First-principles data

Q: What does DFT-HSE06 give for N<sub>4</sub>WY<sub>2</sub> (Fddd)?
A: The calculated direct band gap is 2.228 eV.